DFT results

## BaAgGa2Si [Imm2, no. 44]
DFT (r2SCAN) results
electrons per atom (filled shells, Ba 5p): 5.9
band centre from the Fermi level (filled shells, Ba 5p): -13.44 eV
electrons per atom (filled shells, Ag 4d): 9.8
band centre from the Fermi level (filled shells, Ag 4d): -5.15 eV
electrons per atom (filled shells, Ga 4s): 1.2
band centre from the Fermi level (filled shells, Ga 4s): -6.46 eV

## ScNb2Si2 [P4/mbm, no. 127]
DFT (r2SCAN) results
electrons per atom (filled shells, Sc 3d): 1.9
band centre from the Fermi level (filled shells, Sc 3d): -1.62 eV
electrons per atom (filled shells, Nb 4d): 4.5
band centre from the Fermi level (filled shells, Nb 4d): -2.10 eV
electrons per atom (filled shells, Si 3p): 2.8
band centre from the Fermi level (filled shells, Si 3p): -3.43 eV

## Sc3Zr2 [C2/c, no. 15]
DFT (r2SCAN) results
electrons per atom (filled shells, Sc 3d): 1.8
band centre from the Fermi level (filled shells, Sc 3d): -0.95 eV
electrons per atom (filled shells, Zr 4d): 3.2
band centre from the Fermi level (filled shells, Zr 4d): -1.05 eV

## MgNi6Ga5 [Cmmm, no. 65]
DFT (r2SCAN) results
electrons per atom (filled shells, Ni 3d): 9.0
band centre from the Fermi level (filled shells, Ni 3d): -2.10 eV
electrons per atom (filled shells, Ga 4s): 1.1
band centre from the Fermi level (filled shells, Ga 4s): -7.66 eV
electrons per atom (filled shells, Ga 4p): 2.5
band centre from the Fermi level (filled shells, Ga 4p): -4.44 eV

## Ca2Ni4ZnSn3 [P-4m2, no. 115]
DFT (r2SCAN) results
electrons per atom (filled shells, Sn 5p): 3.4
band centre from the Fermi level (filled shells, Sn 5p): -2.90 eV

## Y2Rh5Ga2Bi [P4/mbm]
DFT (r2SCAN) results
electrons per atom (filled shells, Y 4d): 1.9
band centre from the Fermi level (filled shells, Y 4d): -2.97 eV
electrons per atom (filled shells, Rh 4d): 8.4
band centre from the Fermi level (filled shells, Rh 4d): -2.61 eV
electrons per atom (filled shells, Ga 4s): 1.1
band centre from the Fermi level (filled shells, Ga 4s): -7.70 eV

## La2MoTe3O12 [Pnma]
DFT (r2SCAN) results
electrons per atom (filled shells, Te 5s): 1.4
band centre from the valence band top (filled shells, Te 5s): -7.87 eV
electrons per atom (filled shells, Te 5p): 1.9
band centre from the valence band top (filled shells, Te 5p): -3.77 eV
electrons per atom (filled shells, O 2p): 4.8
band centre from the valence band top (filled shells, O 2p): -2.15 eV

## Zr2Co2In [Cmmm, no. 65]
DFT (r2SCAN) results
electrons per atom (filled shells, Zr 4d): 3.1
band centre from the Fermi level (filled shells, Zr 4d): -2.24 eV
electrons per atom (filled shells, Co 3d): 7.8
band centre from the Fermi level (filled shells, Co 3d): -2.29 eV
electrons per atom (filled shells, In 5s): 1.2
band centre from the Fermi level (filled shells, In 5s): -6.02 eV

## KNa2P3O6N3H3·2H2O [P-1]
DFT (r2SCAN) results
electrons per atom (filled shells, N 2p): 4.4
band centre from the valence band top (filled shells, N 2p): -4.07 eV
electrons per atom (filled shells, H 1s): 0.4
band centre from the valence band top (filled shells, H 1s): -6.73 eV

## Bi4O3(BO3)2 [P2_1/c, no. 14]
DFT (r2SCAN) results
electrons per atom (filled shells, Bi 6s): 1.8
band centre from the valence band top (filled shells, Bi 6s): -8.14 eV
electrons per atom (filled shells, Bi 6p): 1.3
band centre from the valence band top (filled shells, Bi 6p): -3.65 eV
electrons per atom (filled shells, B 2p): 1.0
band centre from the valence band top (filled shells, B 2p): -4.68 eV

## YbOs2Si2 [I4/mmm, no. 139]
DFT (r2SCAN) results
electrons per atom (filled shells, Yb 5d): 1.9
band centre from the Fermi level (filled shells, Yb 5d): -4.15 eV
electrons per atom (filled shells, Yb 4f): 13.6
band centre from the Fermi level (filled shells, Yb 4f): -0.65 eV
electrons per atom (filled shells, Os 5d): 7.2
band centre from the Fermi level (filled shells, Os 5d): -2.71 eV

## Bi2B8O15 [P-1]
DFT (r2SCAN) results
electrons per atom (filled shells, O 2p): 4.9
band centre from the valence band top (filled shells, O 2p): -3.59 eV

## Yb2IrGe2 [C2/m]
DFT (r2SCAN) results
electrons per atom (filled shells, Ge 4s): 1.2
band centre from the Fermi level (filled shells, Ge 4s): -8.84 eV
electrons per atom (filled shells, Ge 4p): 2.8
band centre from the Fermi level (filled shells, Ge 4p): -2.93 eV

## RbGaAl2Br8 [R-3, no. 148]
r2SCAN+rVV10 results
electrons per atom (filled shells, Rb 4p): 6.0
band centre from the valence band top (filled shells, Rb 4p): -9.82 eV
electrons per atom (filled shells, Ga 4s): 2.0
band centre from the valence band top (filled shells, Ga 4s): -2.59 eV
electrons per atom (filled shells, Ga 4p): 0.8
electrons per atom (filled shells, Al 3p): 1.6

## La4PdSi3 [Pmm2, no. 25]
DFT (r2SCAN) results
electrons per atom (filled shells, Si 3p): 2.8
band centre from the Fermi level (filled shells, Si 3p): -2.43 eV

## Ba4Y2Cu5PdO14 [Fmmm, no. 69]
r2SCAN+U results
electrons per atom (filled shells, Ba 5p): 5.9
band centre from the Fermi level (filled shells, Ba 5p): -11.01 eV
electrons per atom (filled shells, Y 4d): 1.2
band centre from the Fermi level (filled shells, Y 4d): -3.22 eV
electrons per atom (filled shells, Cu 3d): 9.2
band centre from the Fermi level (filled shells, Cu 3d): -3.89 eV